Formula  System  Theory  Remark  Standard-state Gibbs free energy change (25 °C) [kJ mol⁻¹]
aqueous conversion of [Ni(OH)3(H2O)3] (octahedral, doublet) to [Ni(OH)3(H2O)2] (trigonal bipyramidal, quartet)  liquid water as the balancing species  LC-ωPBE-D3(BJ)/SMD//B3LYP-D4 with no outer waters  not checked against measurements  1.0
the aqueous conversion of [Ta(CHO2)(OH)4(H2O)] (distorted octahedral, singlet, ligand bound by 1 carboxyl O) to [Ta(CHO2)(OH)4] (octahedral, singlet, ligand bound by 2 carboxyl O)  balanced by liquid water; ligand, in any protonation state: formate  PBE0-D3(BJ)/SMD//B3LYP-D4 with no outer waters  not checked against measurements  15.5